Calculated properties

Within GAM, InGaAl2P4 (space group Cm) is found to have a mean high-frequency relative permittivity of 8.205 and a direction-averaged n(0) of 2.864.
Within PBEsol, Zn2SnS2Se (space group P3m1) (remark: doubtful) is found to have a mean high-frequency relative permittivity of 8.673 and a direction-averaged n(0) of 2.945.
Y2AlInO6 (space group Cm) was studied in PBEsol, where its mean high-frequency relative permittivity equals 4.155 and its direction-averaged n(0) equals 2.038.
Within r2SCAN, SeO2 (space group P41212) is found to have a mean high-frequency relative permittivity of 4.564, a direction-averaged n(0) of 2.136 and a Δn (n_e − n_o) of 0.113. Experimentally, SeO2 (P42/mbc) has a refractive index of 1.76 (at 589 nm) and a size of the birefringence of 0.03 (at 589 nm).
AgAuI2 (space group P6_3/mmc) was studied in PBEsol (remark: doubtful), where its mean high-frequency relative permittivity equals 5.789 and its direction-averaged n(0) equals 2.406.
KAuS (space group Pnma) was studied in PBEsol, where its mean high-frequency relative permittivity equals 4.453 and its direction-averaged n(0) equals 2.110.
K2AuAs (space group Cmcm) was studied in PBEsol (remark: doubtful), where its mean high-frequency relative permittivity equals 7.622 and its direction-averaged n(0) equals 2.761.
Within PBEsol, Sr3AsBi (space group Pmmn) (remark: doubtful) is found to have a mean high-frequency relative permittivity of 10.41 and a direction-averaged n(0) of 3.226.
Within N12, MgZnHfTiN4 (space group P2/m) (remark: doubtful) is found to have a mean high-frequency relative permittivity of 11.00 and a direction-averaged n(0) of 3.316.
Lu3CuO6 (space group P-1) was studied in r²SCAN+D4 (remark: doubtful), where its mean high-frequency relative permittivity equals 5.930 and its direction-averaged n(0) equals 2.435.
Within r²SCAN+D3(BJ), Ba2CaZn3O3S3 (space group R3) (-3% biaxial strain in the (0001) plane) is found to have a mean high-frequency relative permittivity of 4.614, a direction-averaged n(0) of 2.148 and a Δn (n_e − n_o) of -0.173.
Within r2SCAN, Na2InAlSeS3 (space group P1) is found to have a mean high-frequency relative permittivity of 4.164 and a direction-averaged n(0) of 2.041.
K3TeF (space group Pm-3m) was studied in PBEsol, where its mean high-frequency relative permittivity equals 3.705, its direction-averaged n(0) equals 1.925 and its Δn (n_e − n_o) equals 0.000.
Lu4Te3SeS3 (space group C2) was studied in AK13, where its mean high-frequency relative permittivity equals 6.997 and its direction-averaged n(0) equals 2.645.
BaHOI (space group P63mc) (at 1.5 GPa) was studied in LDA, where its mean high-frequency relative permittivity equals 3.561, its direction-averaged n(0) equals 1.887 and its Δn (n_e − n_o) equals 0.023.
α-Bi2O3 was studied in r2SCAN, where its mean high-frequency relative permittivity equals 5.918 and its direction-averaged n(0) equals 2.433. When Bi2O3 (P21/c) is measured, the refractive index is 2.45 (at 589 nm).
BaTiNb2O8 (space group P-3m1) was studied in r2SCAN, where its mean high-frequency relative permittivity equals 3.879, its direction-averaged n(0) equals 1.970 and its Δn (n_e − n_o) equals -0.065.
Within PBEsol, SrCaGe2Se4 (space group P2/m) (+2.4% isotropic strain within the (001) plane) (remark: doubtful) is found to have a mean high-frequency relative permittivity of 10.56 and a direction-averaged n(0) of 3.250.
K2MgZnAu2Se4 (space group C222) was studied in r²SCAN+D3(BJ), where its mean high-frequency relative permittivity equals 5.292 and its direction-averaged n(0) equals 2.300.
Within PBEsol, BaGa2Se4 (space group Cccm) is found to have a mean high-frequency relative permittivity of 6.362 and a direction-averaged n(0) of 2.522.
Cs3NaS (space group Pm-3m) was studied in SOGGA (remark: doubtful), where its mean high-frequency relative permittivity equals 8.444 and its direction-averaged n(0) equals 2.906.
Within PBEsol, Ba2SeTe (space group R-3m) is found to have a mean high-frequency relative permittivity of 5.945, a direction-averaged n(0) of 2.438 and a Δn (n_e − n_o) of -0.009.
Within PBEsol, Ag4Zn2Si2Se3S5 (space group P1) is found to have a mean high-frequency relative permittivity of 7.337 and a direction-averaged n(0) of 2.709.
Within PBEsol, Cs3RbAu2P2 (space group Pm) (remark: doubtful) is found to have a mean high-frequency relative permittivity of 7.376 and a direction-averaged n(0) of 2.716.